Simulation summary

With RPBE//rev-vdW-DF2, we obtain for the surface reaction HCN_ads → CH_ads + N_ads on Ru(0001) with 7.9 × 10¹⁴ cm⁻² of preadsorbed F (1.02 nm² surface supercell) (remark: the layer rearranges into a higher form than its reference, and a lower one may exist; the barrier may be too low, as DFT didn't follow the whole path; any barrier to entering the layer is left out) an E_TS relative to the gas-phase reactant of 0.64 eV.
Calculations on the reaction Ir(acac)(CO)2* → Ir(CH3C(O)CC(CH3)O)(CO)2* + H* on Ir(111) precovered with 6.2 CH3 per nm² (1.61 nm² cell, acac: acetylacetonate) with RPBE//rev-vdW-DF2 (remark: the barrier may be too high, as the path starts above the reactants' lowest state) yield an E_TS relative to the gas-phase reactant of 4.19 eV and a ΔΔE_TS (covered − clean, each vs. gas phase) of 3.62 eV.
With r2SCAN+rVV10//rev-vdW-DF2, we obtain for the reaction CuCl* → Cu* + Cl* on Al-terminated θ-CuAl2(001) precovered with 15.7 Al per nm² (1.46 nm² cell) (remark: the same calculation in rev-vdW-DF2 missed its lab check on clean surfaces' barriers; the surface itself rearranges) an E_TS relative to the gas-phase reactant of -3.97 eV.
With rev-vdW-DF2, we obtain for the reaction Rh(cod)(Cp)* → Rh(cod)* + (Cp)* on Rh(111) precovered with 3.8 NH per nm² (1.57 nm² cell, cod: 1,5-cyclooctadiene) (remark: this method missed its lab check on clean surfaces' barriers; any barrier to entering the layer is left out; only an estimate, as no saddle converged) an E_TS relative to the gas-phase reactant of -0.17 eV.
With RPBE//rev-vdW-DF2, we obtain for SiF₂I₂* → SiF₂I* + I* on C49 TiSi₂(021) (Si-terminated, a < c < b setting) an E_TS relative to the gas-phase reactant of 0.63 eV.
With rev-vdW-DF2, we obtain for the reaction Mo(C6H6)2* → Mo(cyclo[CCHCHCHCHCH])(C6H6)* + H* on Mo(110) precovered with 1.7 C6H6 per nm² (1.75 nm² surface supercell) (remark: this method missed its lab check on clean surfaces' barriers; any barrier to entering the layer is left out) an E_TS relative to the gas-phase reactant of -0.82 eV.
Calculations on the reaction SiCl₂I₂(a) → SiClI₂(a) + Cl(a) on PtSi(011), Si termination, b < a < c axis convention with r2SCAN+rVV10//rev-vdW-DF2 (remark: the same calculation in rev-vdW-DF2 missed its lab check; further bonds break past the saddle) yield an E_TS relative to the gas-phase reactant of -0.28 eV.
Calculations on the reaction Al(CH3)2Br* → Al(CH3)2* + Br* on Al-terminated Al3Ti(110) with rev-vdW-DF2 (remark: this method missed its lab check; only an estimate, as no saddle converged; the top lies below the separated reactants or products) yield an E_TS relative to the gas-phase reactant of -1.25 eV.
Calculations on the reaction Rh(acac)3* → Rh(CH3C(O)CC(CH3)O)(acac)2* + H* on Al/Rh-terminated RhAl(110) (acac: acetylacetonate) with RPBE//rev-vdW-DF2 yield an E_TS relative to the gas-phase reactant of 2.49 eV.
With RPBE//rev-vdW-DF2, we obtain for Cl atom transfer from adsorbed SiClF₃ to the Si-terminated (112) surface of tetragonal MoSi₂, leaving SiF₃* an E_TS relative to the gas-phase reactant of 0.91 eV.
With RPBE//rev-vdW-DF2, we obtain for the reaction Ni(iPr-dad)2* → Ni(iPr-dad)* + iPr-dad* on Al/Ni-terminated NiAl(110) (iPr-dad: 1,4-diisopropyl-1,4-diazabutadiene) (remark: DFT didn't follow the whole path) an E_TS relative to the gas-phase reactant of 1.69 eV.
Calculations on the decomposition of adsorbed SiI₃N(C(CH₃)(NCH₃))(CH₃) to adsorbed SiI₂N(C(CH₃)(NCH₃))(CH₃) and an adsorbed iodine atom on the silicon-terminated (111) surface of NiSi₂ with optB88-vdW//rev-vdW-DF2 (remark: the same calculation in rev-vdW-DF2 missed its lab check; the top lies below the separated reactants or products) yield an E_TS relative to the gas-phase reactant of -0.86 eV.